{"formula": "S/Si(100), coverage 6.8 S nm⁻², adsorbed on the clean p(2×2) buckled-dimer reconstruction", "case": "simulation cell with a 1.18 nm² cross-section parallel to the surface", "xc": "r2SCAN+rVV10", "remark": "a rebuilt layer, which a real surface needn't reach; from a provisional projection", "back-bond strength as mean ICOHP before modification, Si–Si bonds that stay intact at surface Si bonding to 2 added S [eV]": -5.55, "average back-bond ICOHP to Si after surface modification (unbroken bonds, surface Si with 2 added S) [eV]": -5.27}